DFT (PBEsol) run on Al₂GaN₃ in P3m1, +2% (112̄0) biaxial strain, out-of-plane dimension fixed finished: total energy per atom referenced to zero strain = 12.43 meV per atom, direction-averaged in-plane stress σ_ip (positive for tension) = 9.047 GPa
r²SCAN+D3(BJ)-ATM run on SnSi₅C₆ in P3m1, -3% [0001] uniaxial strain finished: total energy per atom referenced to zero strain = 16.90 meV per atom, σ_uniaxial (tensile > 0) = -16.35 GPa
DFT (PBEsol) run on ordered Sn₀.₂Si₀.₃Ge₀.₅ in Imm2, ε = +3% along [010], all other strain components zero finished: total energy per atom referenced to zero strain = 8.497 meV per atom, σ_uniaxial (tensile > 0) = 3.691 GPa
PET-OMat-S (machine-learned potential) run on ordered In₀.₅Ga₀.₅Se, sheet, uniaxial strain of -1.6% in the sheet plane, transverse to the shortest primitive vector finished: total energy per atom referenced to zero strain = 1.361 meV per atom, σ_2D (uniaxial, tensile positive) = -0.819 N/m
DFT (PBEsol) run on ordered Si₀.₅Ge₀.₅ in Cm, -1.2% [010] uniaxial strain finished: total energy per atom referenced to zero strain = 1.441 meV per atom, σ_uniaxial (tensile > 0) = -1.764 GPa
PET-MAD-S 1.6 (machine-learned potential) run on VTaN₂ in P6̄m2, +2.4% (101̄0) biaxial strain, out-of-plane dimension fixed finished: total energy per atom referenced to zero strain = 26.49 meV per atom, direction-averaged in-plane stress σ_ip (positive for tension) = 17.72 GPa
DFT-LDA run on HfSn3S8, sheet, +2% biaxial strain in its plane finished: total energy per atom referenced to zero strain = 8.354 meV per atom, average in-plane stress (tensile positive) = 1.678 N/m
DFT (PBE) run on BaPbSn2O6 in P4/mmm, -3% uniaxial strain along [110], other dimensions held finished: total energy per atom referenced to zero strain = 11.36 meV per atom, σ_uniaxial (tensile > 0) = -8.329 GPa
WC run on Si₃Ge₂Sn in P3m1, biaxial ε_∥ = -0.5%, (0001) plane finished: total energy per atom referenced to zero strain = 0.615 meV per atom, direction-averaged in-plane stress σ_ip (positive for tension) = -0.854 GPa
SevenNet-l3i5 (machine-learned potential) run on ordered Ta₀.₅Nb₀.₅MoSe₄, sheet, uniaxial strain of +1.5% in the sheet plane, transverse to the shortest primitive vector finished: total energy per atom referenced to zero strain = 1.508 meV per atom, σ_2D (uniaxial, tensile positive) = 0.961 N/m
DFT-LDA run on ReO3-type AlF₃, biaxial ε_∥ = -3%, (001) plane finished: total energy per atom referenced to zero strain = 28.09 meV per atom, direction-averaged in-plane stress σ_ip (positive for tension) = -13.38 GPa
PBEsol+D3(BJ) run on Ga2AlAs3 in I-4m2, +3% biaxial strain in the (001) plane finished: total energy per atom referenced to zero strain = 13.17 meV per atom, direction-averaged in-plane stress σ_ip (positive for tension) = 3.053 GPa
DFT (PBEsol) run on ordered Cd₀.₂Mg₀.₈O in I4̄m2, biaxial ε_∥ = +1.6%, (001) plane finished: total energy per atom referenced to zero strain = 1.421 meV per atom, direction-averaged in-plane stress σ_ip (positive for tension) = 1.031 GPa
DFT-LDA run on HfGeO4 in Cmmm, +1.5% biaxial strain in the (001) plane finished: total energy per atom referenced to zero strain = 5.921 meV per atom, direction-averaged in-plane stress σ_ip (positive for tension) = 6.135 GPa
optB88-vdW run on Ga4PAsSb2 in Cm, +1.6% biaxial strain in the (001) plane finished: total energy per atom referenced to zero strain = 4.224 meV per atom, direction-averaged in-plane stress σ_ip (positive for tension) = 1.559 GPa
GFN1-xTB (tight binding) run on ordered Sn₀.₂₅Si₀.₇₅ in R3m, ε = +1.5% along [112̄0], all other strain components zero finished: total energy per atom referenced to zero strain = 1.932 meV per atom, σ_uniaxial (tensile > 0) = 1.701 GPa
PET-MAD-S 1.6 (machine-learned potential) run on ordered GaP₀.₅Sb₀.₅ in R3m, biaxial ε_∥ = -1%, (0001) plane finished: total energy per atom referenced to zero strain = 1.966 meV per atom, direction-averaged in-plane stress σ_ip (positive for tension) = -1.317 GPa
PET-OMat-S (machine-learned potential) run on Ge8SiC in Imm2, +1.12% shear strain between [100] and [010] finished: total energy per atom referenced to zero strain = 0.341 meV per atom, shear stress = 0.436 GPa
RPBE run on ordered CdS₀.₅Se₀.₅ in P4̄m2, biaxial ε_∥ = -1.5%, (001) plane finished: total energy per atom referenced to zero strain = 2.006 meV per atom, direction-averaged in-plane stress σ_ip (positive for tension) = -0.697 GPa
AM05 run on ordered Mg₀.₅Zn₀.₅O in P4̄m2, strained +3.6% in shear between [100] and [001] finished: total energy per atom referenced to zero strain = 3.399 meV per atom, shear stress = 2.513 GPa
SevenNet-l3i5 (machine-learned potential) run on Re₂TaS₅Se, sheet, uniaxial strain of +2.4% in the sheet plane, transverse to the shortest primitive vector, no Poisson relaxation finished: total energy per atom referenced to zero strain = 5.009 meV per atom, σ_2D (uniaxial, tensile positive) = 2.177 N/m
PET-OMAD-S (machine-learned potential) run on CdHgTe2 in P3m1, +0.5% uniaxial strain along [11-20] finished: total energy per atom referenced to zero strain = 0.081 meV per atom, σ_uniaxial (tensile > 0) = 0.160 GPa
DFT (PBE) run on ScCo4Si in P-6m2, +2.4% biaxial strain in the (0001) plane, other dimensions held (remark: doubtful) finished: total energy per atom referenced to zero strain = 14.80 meV per atom
EAM (force field) run on MoW₆ in Fmmm, biaxial ε_∥ = -2%, (010) plane finished: total energy per atom referenced to zero strain = 23.38 meV per atom, direction-averaged in-plane stress σ_ip (positive for tension) = -12.25 GPa